GFN1-xTB (tight binding) gives a neutral missing Si atom (VSi) (site 5 of 6) in CSi3 [P3m1] (-0.5% biaxial strain in the (0001) plane, 32-atom supercell) a density of states within about 0.4 eV of the Fermi energy of 0.217 states/eV per atom.

MACE-MPA-0 (machine-learned potential) predicts that the (11-20) surface of CoFe [P-6m2] (5.0 Å film) has a surface energy σ of 2.27 J/m².